When the band of the Si-H stretch of SiH3 bonded to Sn (one mode per cell) at the reacting site after the step SiH4(g) → SiH3* + H* (at the two atoms of one dimer (bare Si and bare Sn)) on clean Si(001)-2×1 (2.4 nm² cell) is calculated with rev-vdW-DF2 (remark: the product may have lower forms), the mean internuclear distance r of the bonds taking part in the stretch is 1.495 Å. When the band of the antisymmetric C-H stretch of CH3 bonded to N (the lower in wavenumber of 2 such; 3 modes per cell) at the reacting site before the step O-H* + O-Hf(NEtMe)3* → (O)2Hf(NEtMe)2* + HNEtMe (earlier: Hf(NEtMe)4 binds at O-H and loses NEtMe as HNEtMe) on a-SiO₂ (4.1 OH/nm²) (1.5 nm² per periodic cell) is calculated with PBEsol (remark: one small patch, and a learned potential made the glass), the mean internuclear distance r of the bonds taking part in the stretch is 1.110 Å. When the band of the Si-N stretch of NH2 bonded to Si (mixed with the motion of the slab's own bonds; 2 modes per cell) at the reacting site after the step N-H* + MoCl5 → N-MoCl4* + HCl on β-Si₃N₄(0001) functionalized with NH₂ at 6.0/nm² and NH at 6.0/nm² (1.5 nm² per periodic cell) is calculated with PBEsol (remark: the product may have lower forms), the mean internuclear distance r of the bonds taking part in the stretch is 1.718 Å.